Calculated properties

W7Ta (space group C2/m, #12)
functional: PBE
E_form: -0.05 eV per atom